First-principles data

Ni₂GdO₄ in C2/c, #15; r2SCAN+U; total magnetic moment per atom: 0.00 μB per atom
CoZnI₄ in I4₁/a, #88; r2SCAN+U+rVV10; total magnetic moment per atom: 0.00 μB per atom
Ti5Fe4Sb4 in R3m; r2SCAN; total magnetic moment per atom: 0.00 μB per atom
AuV₂Ti in P4₂/mmc, #131; r2SCAN; total magnetic moment per atom: 0.00 μB per atom